First-principles data

| Compound | Symmetry | System | Theory | Strain energy [meV atom⁻¹] | ⟨σ<sub>∥</sub>⟩ (tension positive) [GPa] |
|---|---|---|---|---|---|
| SiGe | Imm2, #44 | -1% (001) biaxial strain | PET-OMat-S (machine-learned potential) | 1.981 | -1.367 |